formula  functional  remark  base-10 logarithm of the forward reaction rate constant in s⁻¹ at 200 °C  base-10 logarithm of the forward reaction rate constant in s⁻¹ at 300 °C  base-10 logarithm of the forward reaction rate constant in s⁻¹ at 400 °C  lg(k_rev/s⁻¹) at 300 °C, site-normalised, unit coverages
elementary step SiF2N(CH3)2* → SiFN(CH3)2* + F* on the Ru/Si-terminated (110) surface of RuSi in the CsCl structure type  harmonic transition-state theory on optB88-vdW//rev-vdW-DF2  the same calculation in rev-vdW-DF2 missed its lab check on barriers  4.9  6.5  7.7  11.6
MoO(OH)Cl2* → MoO2Cl2* + H* on the Si-terminated Mo3Si(110) surface  harmonic transition-state theory on rev-vdW-DF2  this method missed its lab check on barriers  2.6  4.5  5.8  4.3